SnPb$_2$STe$_2$ [P-3m1] by PET-OMat-S (machine-learned potential) => formation energy per atom -0.41 eV per atom
PtS [P42/mmc] by LDA => formation energy per atom -0.53 eV per atom [lab value: formation enthalpy = -81.6 kJ/mol (cooperite)]
V$_4$Cr [R-3m] by MACE-MPA-0 (machine-learned potential) => formation energy per atom -0.05 eV per atom
Co4Zn3Sn [I4/mmm] by SevenNet-0 (machine-learned potential) => formation energy per atom -0.01 eV per atom
U$_2$Mo [I4/mmm] by r²SCAN => formation energy per atom 0.10 eV per atom
RuCo$_3$Ni$_2$ [Amm2] by GGA-PBEsol => formation energy per atom 0.07 eV per atom
MgAu$_2$Ga [P6$_3$/mmc] by GGA-PBEsol => formation energy per atom -0.45 eV per atom
MnFe$_{15}$ [Pm-3m] by vdW-DF2 => formation energy per atom 0.01 eV per atom
BaMgZn$_2$ [R3m] by vdW-DF-cx => formation energy per atom -0.11 eV per atom
Ir$_2$Sn [Pnma] by GGA-PBEsol => formation energy per atom 0.03 eV per atom
trigonal Na3RbK2Bi2 [P3m1] by PET-MAD-S 1.6 (machine-learned potential) => formation energy per atom -0.45 eV per atom
MgCdY6Zn4 [P4/mmm] by GGA-PBEsol => formation energy per atom -0.32 eV per atom
In$_2$Ga$_3$Al$_3$N$_8$ [P3m1] by PET-OMat-S (machine-learned potential) => formation energy per atom -0.65 eV per atom
PbGa$_2$ [I4/mmm] by BEEF-vdW => formation energy per atom 0.05 eV per atom
Fe7Ni [P2/m] by BEEF-vdW (remark: doubtful: it includes the strain energy of another functional's geometry) => formation energy per atom 0.02 eV per atom
KAu$_2$As [Cmcm] by r²SCAN => formation energy per atom -0.40 eV per atom
Sc2Sb2STe5, sheet by LDA (remark: doubtful: it includes the strain energy of another functional's geometry) => formation energy per atom -0.73 eV per atom
ordered MgS$_{0.6}$Se$_{0.4}$ [Immm] by r²SCAN (remark: doubtful: it includes the strain energy of another functional's geometry) => formation energy per atom -1.58 eV per atom
TaTi$_2$Se$_6$ [C2/m] by r2SCAN+D3(BJ) => formation energy per atom -1.17 eV per atom
Ti$_2$Rh$_2$CoCuAl$_2$ [P-4m2] by PET-OMat-S (machine-learned potential) => formation energy per atom -0.70 eV per atom
Sn2GeCdSe4 [Pm] by r²SCAN (remark: doubtful: it includes the strain energy of another functional's geometry) => formation energy per atom -0.41 eV per atom
orthorhombic B4 Cr1 La1 [#65] by LDA (remark: doubtful: it includes the strain energy of another functional's geometry) => formation energy per atom -0.47 eV per atom
Nb$_2$Ag [P4/nmm] by r²SCAN => formation energy per atom 0.13 eV per atom
ordered CdS$_{0.75}$Te$_{0.25}$ [Cmmm] by PET-MAD-S 1.6 (machine-learned potential) => formation energy per atom -0.61 eV per atom
Au$_2$TiF$_6$ [P-31m] by PET-MAD-S 1.6+D3(BJ) (machine-learned potential) => formation energy per atom -2.26 eV per atom
Y$_4$CoCuS$_2$ [Amm2] by HSE (remark: doubtful: it includes the strain energy of another functional's geometry) => formation energy per atom -1.13 eV per atom
Mg$_3$RuPd$_2$Pb$_3$ [P-62m] by TM (remark: doubtful: it includes the strain energy of another functional's geometry) => formation energy per atom -0.17 eV per atom
In$_5$Al$_3$PSb$_7$ [Pmm2] by GGA-PBEsol => formation energy per atom -0.09 eV per atom
ordered Sn$_{0.5}$Ge$_{0.5}$Se [C2/m] by PET-MAD-S 1.6 (machine-learned potential) => formation energy per atom -0.27 eV per atom
Ru$_2$Co$_2$Ni$_3$ [Cmmm] by BEEF-vdW (remark: doubtful: it includes the strain energy of another functional's geometry) => formation energy per atom 0.17 eV per atom
Cu3VS4 [I-42m] by LDA (remark: doubtful: it includes the strain energy of another functional's geometry) => formation energy per atom -0.59 eV per atom
MgTi$_3$Ir$_2$NiIn$_2$ [Amm2] by r2SCAN+rVV10 => formation energy per atom -0.50 eV per atom